Simulation summary

In at the Rh(111)/α-quartz SiO2(0001) coincidence interface with O-terminated SiO2 (solute coverage 1 atom per 0.81 nm², 13:4 coincidence cell, 13.9° rotation, SiO2 strained -1.5% and -1.5%) was studied in RPBE (remark: not checked against measurements; an idealized interface, with no sites tried inside the SiO2), where its segregation energy at the preferred site with respect to the substitutional position in bulk Rh (negative = exothermic) equals -1.08 eV.
Co segregated at the Σ3 (112)[1-10] symmetric tilt grain boundary in fcc Rh (one impurity atom per 0.71 nm²) was studied in RPBE (remark: the same calculation in r2SCAN missed its lab check), where its segregation energy at the preferred site with respect to the substitutional position in bulk Rh (negative = exothermic) equals -0.11 eV.